## CaPd$_{2}$Zn$_{2}$ (space group #127), Pt incorporated on the Pd sublattice (Pt$_{\mathrm{Pd}}$), 1 in 12
vdW-DF3-opt2 results
remark: doubtful: it includes the strain energy of another functional's geometry
energy of substitution: -0.3 eV

## TaNb$_{2}$CN$_{2}$ (space group #156), B incorporated on the C sublattice (B$_{\mathrm{C}}$) (site 1 of 2), 1 in 8
SevenNet-l3i5 (machine-learned potential) results
energy of substitution: 0.1 eV

## Ca2RuNiGe2 (space group P-4m2), Fe substituting for Ru, 1 in 4
r2SCAN+rVV10 results
remark: doubtful: it includes the strain energy of another functional's geometry
energy of substitution: 0.6 eV

## YScAgCu (space group #99), Li incorporated on the Cu sublattice (Li$_{\mathrm{Cu}}$), 1 in 8
HSE06 hybrid DFT results
energy of substitution: 0.8 eV

## β-AgAlO$_{2}$, In incorporated on the Ag sublattice (In$_{\mathrm{Ag}}$), 1 in 8
DFT (PBEsol) results
energy of substitution: -0.9 eV

## CuAu-ordered CuAlSe$_{2}$, Zn incorporated on the Cu sublattice (Zn$_{\mathrm{Cu}}$), 1 in 8
PET-OMat-S+D3(BJ) (machine-learned potential) results
energy of substitution: 0.1 eV

## LaPdSi (space group P213), Sr substituting for La, 1 in 8
SevenNet-l3i5 (machine-learned potential) results
energy of substitution: 0.4 eV

## perovskite YTiO$_{3}$ (space group #62), Mg incorporated on the Y sublattice (Mg$_{\mathrm{Y}}$), 1 in 8
DFT (PBEsol) results
energy of substitution: 1.5 eV

## ZnTe (space group F-43m), Pt substituting for Zn, 1 in 16
GAM results
remark: doubtful
energy of substitution: 1.5 eV

## 1T-ZrTe$_{2}$ (space group #164), Ag incorporated on the Zr sublattice (Ag$_{\mathrm{Zr}}$), 1 in 9
OFR2 results
remark: doubtful: it includes the strain energy of another functional's geometry
energy of substitution: 4.1 eV

## Y$_{4}$ZrSi$_{3}$ (space group #162), Hf incorporated on the Zr sublattice (Hf$_{\mathrm{Zr}}$), 1 in 4
optPBE-vdW results
energy of substitution: 0.2 eV

## ZrRuP (space group #157), Sb incorporated on the P sublattice (Sb$_{\mathrm{P}}$) (next to 3 Ru and 6 Zr), 1 in 9
PET-OMat-S (machine-learned potential) results
energy of substitution: 2.3 eV

## Mg$_{5}$GaSn (space group #123), Al incorporated on the Ga sublattice (Al$_{\mathrm{Ga}}$), 1 in 8
HSE06 hybrid DFT results
remark: doubtful: it includes the strain energy of another functional's geometry
energy of substitution: 0.6 eV

## Ti2Sn (space group P63/mmc), Bi substituting for Ti (11-fold site), 1 in 24
vdW-DF3-opt2 results
remark: doubtful: it includes the strain energy of another functional's geometry
energy of substitution: 2.9 eV

## IrCo$_{4}$Cu$_{3}$Al$_{8}$ (space group #25), Pd incorporated on the Cu sublattice (Pd$_{\mathrm{Cu}}$) (next to 8 Al, 5 Cu and 1 Ir), 1 in 6
PET-OMat-S (machine-learned potential) results
energy of substitution: -1.3 eV

## ordered In$_{0.4}$Al$_{0.6}$As$_{0.6}$Sb$_{0.4}$ (space group #44), P incorporated on the Sb sublattice (P$_{\mathrm{Sb}}$) (next to 4 Al), 1 in 10
r2SCAN meta-GGA results
energy of substitution: -0.8 eV

## HgIn$_{2}$PbCl$_{4}$ (space group #12), Cd incorporated on the In sublattice (Cd$_{\mathrm{In}}$), 1 in 6
r2SCAN+SOC results
energy of substitution: 0.5 eV

## ordered BeHg$_{0.5}$Zn$_{1.5}$Te$_{3}$ (space group #8), S incorporated on the Te sublattice (S$_{\mathrm{Te}}$) (site 6 of 6), 1 in 18
PET-MAD-S 1.6+D3(BJ) (machine-learned potential) results
energy of substitution: -0.7 eV

## MgNiIn5 (space group P4/mmm), Ag substituting for Mg, 1 in 4
HSE06 hybrid DFT results
energy of substitution: 0.4 eV

## Sc$_{2}$GaAl$_{3}$N$_{6}$ (space group #99), Ti incorporated on the Sc sublattice (Ti$_{\mathrm{Sc}}$) (site 1 of 2), 1 in 8
SCAN+rVV10 results
remark: doubtful: it includes the strain energy of another functional's geometry
energy of substitution: 0.5 eV

## TiNb3Co8 (space group P3m1), Ta substituting for Nb (next to 12 Co and 4 Nb), 1 in 9
MACE-MPA-0 (machine-learned potential) results
energy of substitution: -0.2 eV

## cubic perovskite KTaO$_{3}$, Cl incorporated on the O sublattice (Cl$_{\mathrm{O}}$), 1 in 24
MACE-MPA-0 (machine-learned potential) results
energy of substitution: 3.1 eV

## AlTiNbO$_{6}$ (space group #9), Cd incorporated on the Al sublattice (Cd$_{\mathrm{Al}}$), 1 in 4
HSE06 hybrid DFT results
energy of substitution: 6.1 eV

## Cu2ZnSnS4 (space group I-4), Cd substituting for Sn, 1 in 4
r2SCAN+D3(BJ)-ATM results
energy of substitution: 0.4 eV